Calculated properties

tetragonal NbZrHfN₃ (space group No. 107), +1.6% isotropic strain within the (001) plane / GGA-PBEsol / computed VBM–CBM gap: 0.00 eV
trigonal Zn₂EuSb₂ (space group No. 164), at p = 6 GPa / SevenNet-0 (machine-learned potential) (remark: doubtful: it relaxed to a cell whose proportions differ from the given one's by over 8%) / average volume per atom: 24.0 Å3/atom
rhombohedral GaIn₂AlO₆ (space group No. 146), constrained to the ScIn₂GaO₆ lattice / MACE-MPA-0 (machine-learned potential) / lowest ω_opt(Γ) (< 0 if imaginary): 113.8 cm-1
orthorhombic AlB₂P₃ (space group No. 63) / DFT-LDA / average volume per atom: 17.2 Å3/atom
trigonal RuVSi (space group No. 157), constrained to the WRuSi lattice / GGA-PBEsol / spin polarization near the Fermi level: 34.26 % / max. atomic spin moment ms: 0.453 μB
cubic TiZrCaSrO₆ (space group No. 216) / GGA-PBE / ρ: 4.606 g/cm³ / mean nearest-neighbour distance: 2.149 Å / a: 8.058 Å
hexagonal Y₄As₂Se₃ (space group No. 187) / PET-MAD-S 1.6+D3(BJ) (machine-learned potential) / VRH shear modulus G: 26.70 GPa / E_Hill: 70.33 GPa / elastic stiffness c11: 114.7 GPa / elastic stiffness c12: 62.99 GPa / elastic stiffness c13: 25.43 GPa / elastic stiffness c33: 122.5 GPa
hexagonal AlBN₂ (space group No. 187) / DFT-LDA / computed VBM–CBM gap: 2.41 eV